First-principles data

Within r2SCAN+rVV10, the etch step (*Ge)GeH2Cl → *GeH + GeHCl(g) (GeHCl leaving) on H-covered Ge(111) with one adatom bound to each topmost Ge (1.25 nm² cell) (remark: the saddle covers only part of the step) is found to have a Ge-H distance at the transition state (a bond that the reaction forms) of 1.98 Å, a scissile Ge–H bond length in the transition structure of 1.71 Å, a TS bond distance of the Ge–Ge bond cleaved in the reaction of 2.51 Å and a lower limit for the imaginary reaction-coordinate frequency of the activated complex of 393 cm^-1.